titanium monosilicide (Pnma, no. 62), C at a vacancy trap on the Ti sublattice, C next to 2 Si and 3 Ti; r²SCAN (remark: rough, from a coarse k-mesh); relaxation volume ΔV_rel: 2.8 Å3
quartz (silicon(IV) oxide) (P3221, no. 154), O(i)–O(i) complex, in its lowest form at each charge; r²SCAN (remark: not checked against measurements); trace of the relaxation volume tensor for q = -1, EF at the VBM: 41.4 Å3; relaxation volume (charge state -1, electron reservoir at the CBM): 26.5 Å3
elemental silicon, B(Si)–Ga(Si) complex, in its lowest form at each charge; r²SCAN (remark: the pair may not be bound); trace of the relaxation volume tensor for q = -2, EF at the VBM: -14.8 Å3; relaxation volume (charge state -2, electron reservoir at the CBM): -9.1 Å3; strain derivative of the defect formation energy, dE_f/dε, for biaxial tension in the (001) plane, q = -2, EF at the VBM: 113 meV/%; strain derivative of the defect formation energy for uniaxial stress along [110] (tensile strain positive), charge state -2, EF at the VBM, minimum over defect orientations: 50 meV/%; maximum strain derivative of the defect formation energy over orientations, uniaxial tension along [110], charge state -2, Fermi level at the VBM: 55 meV/%
C54 titanium disilicide (Fddd, no. 70), Sb(Si); RPBE (remark: not checked against measurements); relaxation volume ΔV_rel: 10.5 Å3; biaxial strain coefficient of the formation energy, (001) plane, tensile strain positive: -152 meV/%; slope of defect formation energy vs. axial tensile strain, uniaxial stress in the [100] direction: -71 meV/%
aluminium nitride, O(i), in the lowest form on its migration path; HSE06 (remark: not checked against measurements); trace of the relaxation volume tensor for q = -2, EF at the VBM: 10.9 Å3; relaxation volume (charge state -2, electron reservoir at the CBM): -3.1 Å3
diamond (carbon), Br(i), in the lowest form on its migration path; PBEsol (remark: the same calculation in r2SCAN missed its lab check); trace of the relaxation volume tensor for q = +1, EF at the VBM: 22.9 Å3; relaxation volume (charge state +1, electron reservoir at the CBM): 23.7 Å3
monoclinic HfO2 (P21/c), Te on O's site, in its lowest form at each charge; r²SCAN (remark: not checked against measurements); trace of the relaxation volume tensor for q = +2, EF at the VBM: 14.5 Å3; relaxation volume (charge state +2, electron reservoir at the CBM): 16.2 Å3; strain derivative of the defect formation energy, dE_f/dε, for biaxial tension in the (001) plane, q = +2, EF at the VBM: -381 meV/%; ∂E_form/∂ε for [100] uniaxial loading with free lateral relaxation, tensile strain positive, charge +2, Fermi energy at the VBM: -74 meV/%
InGaZnO4 (P2/m), interstitial F next to interstitial F, with its cations ordered, in its lowest form at each charge; DD-r²SCAN (remark: not checked against measurements); trace of the relaxation volume tensor for q = -2, EF at the VBM: 12.8 Å3; relaxation volume (charge state -2, electron reservoir at the CBM): 5.4 Å3; strain derivative of the defect formation energy, dE_f/dε, for biaxial tension in the (001) plane, q = -2, EF at the VBM: -469 meV/%; ∂E_form/∂ε for [100] uniaxial loading with free lateral relaxation, tensile strain positive, charge -2, Fermi energy at the VBM: -95 meV/%
4H-carborundum, Mg(Si), in its lowest form at each charge; DD-r²SCAN (remark: not checked against measurements); trace of the relaxation volume tensor for q = -2, EF at the VBM: 8.1 Å3; relaxation volume (charge state -2, electron reservoir at the CBM): 7.1 Å3; strain derivative of the defect formation energy, dE_f/dε, for biaxial tension in the (001) plane, q = -2, EF at the VBM: -167 meV/%; ∂E_form/∂ε for [100] uniaxial loading with free lateral relaxation, tensile strain positive, charge -2, Fermi energy at the VBM: -67 meV/%
alpha-aluminum(III) oxide, Vac(O), in its lowest form at each charge; r²SCAN (remark: not checked against measurements); trace of the relaxation volume tensor for q = +1, EF at the VBM: 0.8 Å3; relaxation volume (charge state +1, electron reservoir at the CBM): 8.8 Å3
zinc-blende GaAs (F-43m), C on As's site next to a vacancy of As, in its lowest form at each charge; DD-r²SCAN; trace of the relaxation volume tensor for q = +2, EF at the VBM: -5.5 Å3; relaxation volume (charge state +2, electron reservoir at the CBM): 31.0 Å3; (dE_f/dε_∥)_min over orientations, (001) biaxial strain, tension positive, q = +2, EF = E_VBM: -3 meV/%; maximum dE_f/dε over defect orientations for biaxial tensile strain in the (001) plane, q = +2, EF at the VBM: 46 meV/%; strain derivative of the defect formation energy for uniaxial stress along [110] (tensile strain positive), charge state +2, EF at the VBM, minimum over defect orientations: -21 meV/%; maximum strain derivative of the defect formation energy over orientations, uniaxial tension along [110], charge state +2, Fermi level at the VBM: 25 meV/%
L12 scandium trialuminide (Pm-3m, no. 221), Au(Al); r²SCAN (remark: not checked against measurements); relaxation volume ΔV_rel: 0.9 Å3; minimum dE_f/dε over defect orientations for biaxial tensile strain in the (001) plane: -30 meV/%; maximum dE_f/dε over defect orientations for biaxial tensile strain in the (001) plane: 3 meV/%; strain derivative of the defect formation energy for uniaxial stress along [100] (tensile strain positive), minimum over defect orientations: -13 meV/%; strain sensitivity of the defect formation energy under [100] uniaxial tensile stress, signed maximum over orientations: 15 meV/%
magnesium monoxide, Nb(Mg), in its lowest form at each charge; DD-r²SCAN (remark: not checked against measurements); trace of the relaxation volume tensor for q = +3, EF at the VBM: 11.4 Å3; relaxation volume (charge state +3, electron reservoir at the CBM): 42.5 Å3; strain derivative of the defect formation energy, dE_f/dε, for biaxial tension in the (001) plane, q = +3, EF at the VBM: -180 meV/%; ∂E_form/∂ε for [110] uniaxial loading with free lateral relaxation, tensile strain positive, charge +3, Fermi energy at the VBM: -84 meV/%
B2 nickel monoaluminide, Au(Ni); r²SCAN (remark: not checked against measurements); relaxation volume ΔV_rel: 8.8 Å3; biaxial strain coefficient of the formation energy, (001) plane, tensile strain positive: -70 meV/%; slope of defect formation energy vs. axial tensile strain, uniaxial stress in the [100] direction: -21 meV/%
wurtzite GaN (P63mc), Li on Ga's site next to interstitial F, in its lowest form at each charge; DD-r²SCAN (remark: not checked against measurements); trace of the relaxation volume tensor for q = -1, EF at the VBM: 8.9 Å3; relaxation volume (charge state -1, electron reservoir at the CBM): 2.8 Å3; strain derivative of the defect formation energy, dE_f/dε, for biaxial tension in the (001) plane, q = -1, EF at the VBM: -49 meV/%; strain derivative of the defect formation energy for uniaxial stress along [100] (tensile strain positive), charge state -1, EF at the VBM, minimum over defect orientations: -22 meV/%; maximum strain derivative of the defect formation energy over orientations, uniaxial tension along [100], charge state -1, Fermi level at the VBM: -6 meV/%
monoclinic zirconium(IV) oxide (P21/c, no. 14), C(O), in its lowest form at each charge; HSE06 (remark: not checked against measurements); trace of the relaxation volume tensor for q = +3, EF at the VBM: 0.1 Å3; relaxation volume (charge state +3, electron reservoir at the CBM): -1.7 Å3